First-principles data

Mg2Cd2Te3Se (C2) by r2SCAN and r2SCAN+rVV10 (remark: signs depend on the cell's orientation) → lattice contribution to the linear electro-optic coefficient r61 0.57 pm/V, lattice contribution to the linear electro-optic coefficient r32 -0.39 pm/V, lattice contribution to the linear electro-optic coefficient r43 -0.34 pm/V, lattice contribution to the linear electro-optic coefficient r12 0.24 pm/V, lattice contribution to the linear electro-optic coefficient r41 -0.45 pm/V, lattice contribution to the linear electro-optic coefficient r52 -0.22 pm/V
monoclinic Zn₂P₂S₇ (C2) by r2SCAN (remark: signs depend on the cell's orientation) → lattice contribution to the linear electro-optic coefficient r12 1.15 pm/V, lattice contribution to the linear electro-optic coefficient r61 0.85 pm/V, lattice contribution to the linear electro-optic coefficient r32 -0.78 pm/V, lattice contribution to the linear electro-optic coefficient r43 -0.24 pm/V, lattice contribution to the linear electro-optic coefficient r63 -0.38 pm/V, lattice contribution to the linear electro-optic coefficient r22 0.90 pm/V